crystal, symmetry, system, theory, remark, result
InGaSSe, "Cm, No. 8", "2D sheet, 3-layer slab", rev-vdW-DF2, -, mh* (harmonic average over directions) 2.741 m0
Mg2Ni3As, "R-3m, No. 166", "copper dopant on a nickel site, on 1 of 12 sublattice sites", AM05, -, density of states within about 0.4 eV of the Fermi energy 0.502 states/eV per atom
CaMgNiGe2, "I-4m2, No. 119", -, r2SCAN, -, density of states within about 0.4 eV of the Fermi energy 0.470 states/eV per atom
TiNi2Si6, "P-3m1, No. 164", "hafnium dopant on a titanium site, on 1 of 4 sublattice sites", LDA, doubtful: it includes the strain energy of another functional's geometry, substitution energy 0.10 eV
Ti2NbZn, "P4/mmm, No. 123", "tantalum dopant on a niobium site, on 1 of 8 sublattice sites", rev-vdW-DF2, doubtful: it includes the strain energy of another functional's geometry, substitution energy 0.16 eV
BaV2F12, "P1, No. 1", "2D sheet, number of layers: 1", SG4, -, E_vac − E_VBM 9.76 eV
4H(b)-TaSe2, -, "lithium dopant on a tantalum site (site 1 of 2), on 1 of 12 sublattice sites", rVV10, -, density of states within about 0.4 eV of the Fermi energy 0.579 states/eV per atom
GdAgCu4, F-43m, "Li substituting for Cu, 1 in 16", SevenNet-0 (machine-learned potential), -, substitution energy 0.09 eV
beta-InSe, -, "iridium dopant on a selenium site, on 1 of 16 sublattice sites", MACE-MPA-0 (machine-learned potential), doubtful: it includes the strain energy of another functional's geometry, substitution energy 3.71 eV
Pd2Ni, -, "film, in (001) orientation,, approx. thickness: 12 Å, orientation: {110} (parent cubic basis), substitution: Pt for outermost Pd", LDA, -, electron work function 5.42 eV
CaCoGa4, "P21/m, No. 11", -, r2SCAN, -, density of states within about 0.4 eV of the Fermi energy 0.496 states/eV per atom
Cd3ZnS4, "Pm, No. 6", "neutral copper interstitial defect, supercell of 32 atoms", HSE06, -, calculated widest gap in the density of states around EF 1.900 eV; calculated HOMO-LUMO energy gap ΔEHL 0.000 eV
V5Cr, P63/mmc, "(10-10) surface, 8.5 Å film", r2SCAN, -, density of states within about 0.2 eV of the Fermi energy 1.063 states/eV per atom
Ti5WZn2, "I4/mmm, No. 139", "(100) surface plane, 6.8 Å thick film", r2SCAN+SOC, -, density of states within about 0.2 eV of the Fermi energy 1.435 states/eV per atom
KNaTaNbS6, "P1, No. 1", -, LDA, doubtful: it includes the strain energy of another functional's geometry, formation energy from the elements -1.12 eV atom⁻¹
palmierite-type Ba3Nb2O8, R-3m, "Ca substituting for Ba (6-fold site), 1 in 12", LDA, doubtful: it includes the strain energy of another functional's geometry, substitution energy 0.40 eV
Zr2Ta2AlC3, "P3m1, No. 156", -, optB88-vdW, -, density of states within about 0.4 eV of the Fermi energy 0.348 states/eV per atom
Cd5Zn3Se6Te2, R3m, "In substituting for Zn (site 1 of 3), 1 in 9", PBEsol, doubtful: it relaxed to a cell whose proportions differ from the given one's by over 8%, M_tot per cell 0.105 μB; maximum site-projected spin moment 0.022 μB
ZrTaW2C4, P21/m, "(001) surface, 9.0 Å film", r2SCAN, -, average distance from each atom to its closest neighbor 2.127 Å; z_max − z_min of the slab's atomic positions 6.810 Å; smallest interatomic separation 1.998 Å
NaTlO2, P63/mmc, "Pb substituting for Na, 1 in 8", PBEsol, doubtful, substitution energy 1.48 eV
Ga6AlAs4Sb3, "P1, No. 1", -, r2SCANh+SOC, -, calculated widest gap in the density of states around EF 1.068 eV; calculated HOMO-LUMO energy gap ΔEHL 1.068 eV
L12 Au3Cu, -, "silver dopant on a gold site, on 1 of 24 sublattice sites", r2SCAN+D3(BJ)-ATM+SOC, -, density of states within about 0.4 eV of the Fermi energy 0.294 states/eV per atom
stibnite Sb2S3, "Pnma, No. 62", "vanadium dopant on an antimony site (3-fold site), V doping level: 12.5%", SCAN+rVV10, -, M_tot per cell 1.998 μB; maximum site-projected spin moment 1.921 μB
palmierite-type Sr3V2O8, -, "tin dopant on a vanadium site, Sn doping level: 25%", r2SCAN+rVV10, -, M_tot per cell 1 μB
ReGaSi, P4/nmm, "(110) surface, 9.0 Å film", HSE06, -, electron work function 4.30 eV
Sr2Mg4Sn3Bi, "P-4m2, No. 115", -, r2SCAN+SOC, -, density of states within about 0.4 eV of the Fermi energy 0.146 states/eV per atom
RuRhCoAl3, "P3m1, No. 156", "cadmium dopant on an aluminum site (next to 6 Al, 3 Co, 2 Rh and 3 Ru), on 1 of 18 sublattice sites", r2SCAN+rVV10, doubtful: it includes the strain energy of another functional's geometry, substitution energy 2.89 eV
Sn4GeS4Se, "Cm, No. 8", "neutral interstitial germanium, supercell of 30 atoms", HSE06, -, calculated HOMO-LUMO energy gap ΔEHL 0.000 eV
RaAg2SnS4, "I222, No. 23", "(010) surface plane, 3.6 Å thick film", HSE06, -, average distance from each atom to its closest neighbor 2.496 Å; z_max − z_min of the slab's atomic positions 2.499 Å; smallest interatomic separation 2.381 Å
CaIrSn3, "I4mm, No. 107", "(100) surface plane, 7.1 Å thick film", PBEsol, "doubtful: the cells may differ in a second way, such as a distortion that only some of them made, so their differences needn't come from the stated change", electron work function 4.14 eV
YNi2In, "R-3m, No. 166", "(11-20) surface plane, 8.8 Å thick film", r2SCAN, -, surface energy γ 1.47 J/m^2
Sc8AlIn3Se4, "R-3m, No. 166", -, r2SCAN, -, volume per atom 22.2 Å3/atom